Computed values

At the optB88-vdW//r²SCAN+rVV10 level, MoO2Cl2 adsorbed on a full inhibitor layer of 1,2,4-triazole (bound by triazole + NH2* → C2H2N3* + NH3; 3.4 per nm²) on a-Si₃N₄ with 4.3 NH₂/nm² and 4.3 NH/nm² (A = 1.16 nm² per cell) (remark: not checked against measurements; one patch of a glass that a learned potential made; the slab has a lower form) shows a molecular adsorption energy, E(surface + molecule) − E(surface) − E(molecule) of -1.29 eV.
At the rev-vdW-DF2//r²SCAN+rVV10 level, RuO4 adsorbed on a full inhibitor layer of isopropanol (bound by iPrOH → C3H7O* + ½ H2; 3.8 per nm²) on clean Ru(0001) (A = 1.57 nm² per cell) (remark: not checked against measurements; the inhibitors move aside, over an unknown barrier) shows a molecular adsorption energy, E(surface + molecule) − E(surface) − E(molecule) of -4.04 eV.
According to HSE06-D3(BJ)//r²SCAN+rVV10, trichloro(cyclopentadienyl)hafnium adsorbed on a full inhibitor layer of bis(dimethylamino)dimethylsilane (bound by SiMe2(NMe2)2 + H* → SiC4H12N* + C2H7N; 2.1 per nm²), less one molecule per cell, on a-SiO₂ (4.1 OH/nm²) (A = 1.45 nm² per cell) (remark: not checked against measurements; one patch of a glass that a learned potential made; the reference layer relaxed to a lower form; the slab has a lower form) has a molecular adsorption energy, E(surface + molecule) − E(surface) − E(molecule) of -0.85 eV.
At the r²SCAN+rVV10 level, SiHCl3 adsorbed on amorphous Al2O3 with 7.2 OH per nm² (1.11 nm² cell) (remark: not checked against measurements; includes a surface proton's move; one patch of a glass that a learned potential made; the slab has a lower form) shows a molecular adsorption energy, E(surface + molecule) − E(surface) − E(molecule) of -1.03 eV.
According to optB88-vdW//r²SCAN+rVV10, bis(ethylcyclopentadienyl)ruthenium adsorbed on a full inhibitor layer of pyridine (bound by pyridine → C5H4N* + ½ H2; 4.7 per nm²) on clean Cu(111) (A = 1.48 nm² per cell) (remark: not checked against measurements) has a molecular adsorption energy, E(surface + molecule) − E(surface) − E(molecule) of -0.75 eV.
According to r²SCAN+rVV10, methoxo(methyl)bis(methylcyclopentadienyl)hafnium adsorbed on a full inhibitor layer of bis(dimethylamino)dimethylsilane (bound by SiMe2(NMe2)2 + H* → SiC4H12N* + C2H7N; 1.7 per nm²) on a-HfO₂ (6.7 OH/nm²) (A = 1.19 nm² per cell) (remark: not checked against measurements; one patch of a glass that a learned potential made) has a molecular adsorption energy, E(surface + molecule) − E(surface) − E(molecule) of -0.70 eV.
At the r²SCAN+rVV10 level, trimethylamine adsorbed on clean (100)-oriented TiN surface (A = 1.16 nm² per cell) (remark: not checked against measurements) shows a molecular adsorption energy, E(surface + molecule) − E(surface) − E(molecule) of -1.12 eV.
According to optB88-vdW//r²SCAN+rVV10, tris(dimethylamino)silane adsorbed on a full inhibitor layer of aniline (bound by aniline → C6H6N* + ½ H2; 2.0 per nm²) on clean W(110) (A = 1.48 nm² per cell) (remark: not checked against measurements; its electronic state is in doubt) has a molecular adsorption energy, E(surface + molecule) − E(surface) − E(molecule) of -1.08 eV.